First-principles data

| crystal | symmetry | system | functional | remark | result |
|---|---|---|---|---|---|
| Co4Cu3Pd | P-6m2 | - | OFR2 | - | formation enthalpy 0.13 eV per atom |
| Al$_8$P$_4$As$_3$Sb | P3m1 | - | MACE-MPA-0 (machine-learned potential) | - | volume per atom 22.7 Å³ per atom |
| Ti$_3$Co$_3$Ge$_2$Si | P$\bar{6}$2m | - | DFT (PBEsol) | - | magnetization M 0.03 μ_B/atom |
| crystalline borazine (BNH$_2$) | - | - | DFT-LDA | - | calculated E$_g$ 4.77 eV |
| Be$_2$F$_3$I | Cm | +0.5% uniaxial strain along [010] | DD-RSH-CAM | - | calculated direct gap E$_g$,dir 8.521 eV |
| Tl$_2$Cu$_2$TiSe$_4$ | C2/m | - | SevenNet-0 (machine-learned potential) | - | volume per atom 23.0 Å³ per atom |
| NiAl$_2$ | C2/m | +1.5% biaxial strain in the (100) plane | r2SCAN meta-GGA | - | unit-cell parameter a 13.26 angstrom; b lattice parameter 2.821 angstrom; c lattice constant 4.527 angstrom; density 4.606 g/cm3; mean nearest-neighbour (NN) spacing 2.471 angstrom; shortest Ni nearest-neighbour distance 2.439 angstrom |
| IrBiS | P213 | -3.6% uniaxial strain along [001] | r2SCAN meta-GGA | - | calculated E$_g$ 0.93 eV |
| CoNi7Si2Ge2 | Pm | +2% biaxial strain in the (010) plane | DFT (PBEsol) | - | volume per atom 11.2 Å³ per atom |
| C$_4$H$_6$O$_2$Se$_2$ | P$\bar{1}$ | on the lattice of C4H6O2S2 | r²SCAN+D4 | doubtful | electron effective mass 3.57 m0 |
| Y3ScO6 | R3 | +1.6% uniaxial strain along [0001] | DFT (PBEsol) | - | calculated direct gap E$_g$,dir 4.692 eV |
| tetragonal caesium superoxide | - | - | r2SCAN meta-GGA | - | mean Fermi speed 0.929 10⁵ m/s |
| Sc$_5$SiSeS$_3$ | Cm | -1.2% biaxial strain in the (010) plane | HSE06 hybrid DFT | - | calculated E$_g$ 0.00 eV |
| In$_5$AlP$_6$ | Pm | +2.25% biaxial strain in the (010) plane, other dimensions held | HSE06 hybrid DFT | - | electron effective mass 0.09 m0 |
| LiMnBi | P4/nmm | - | r2SCAN meta-GGA | not the ground state | density of electronic states g(E) within roughly 0.2 eV on either side of the Fermi level 0.270 states/eV per atom; spin polarization near the Fermi level -63.30 %; arithmetic mean of the Voigt and Reuss shear moduli 19.90 GPa; Hill Young's modulus E$_H$ 49.58 GPa; elastic stiffness c11 66.24 GPa; elastic stiffness c12 14.27 GPa |
| TaMo2Se2Te4 | P3m1 | - | BEEF-vdW | - | formation enthalpy -0.41 eV per atom |
| Cs$_2$SO$_3$ | P$\bar{3}$m1 | - | OFR2 | - | direction-averaged hole mass m$_h$ (harmonic mean) 2.339 m0 |
| CsGdTe$_2$ | P6$_3$/mmc | - | DSH | - | calculated E$_g$ 2.02 eV |
| Rb2GeSe2O8 | R-3m | - | r2SCAN meta-GGA | - | elastic stiffness c13 27.67 GPa; elastic stiffness c33 89.04 GPa; elastic stiffness c44 20.66 GPa; isotropic Poisson ratio (VRH) 0.283; aggregate compressional wave velocity V$_P$ 4.265 km s⁻¹; transverse elastic wave velocity in the polycrystal 2.345 km s⁻¹ |
| Y$_3$NiZn$_2$Al$_3$ | P$\bar{6}$2m | -2% uniaxial strain along [0001] | DFT (PBEsol) | - | volume per atom 18.9 Å³ per atom |
| CdClI | P2$_1$/m | +3.6% uniaxial strain along [001], other dimensions held | HSE06+D3 | - | electron effective mass 0.33 m0 |
| Y$_2$Ir$_2$Co | Immm | at 5 GPa | PBEsol+DMFT | - | maximum dynamically screened moment of a d shell in the paramagnetic state 0.942 μ_B; largest instantaneous d-electron local moment 1.645 μ_B; quasiparticle mass enhancement 2.178 |
| V$_5$RuGe$_2$ | P$\bar{4}$m2 | -0.8% uniaxial strain along [100] | HSE03 | - | calculated E$_g$ 0.00 eV |
| Ca$_2$CN$_2$H$_2$ | P$\bar{3}$m1 | - | DFT (PBEsol) | - | calculated E$_g$ 2.66 eV |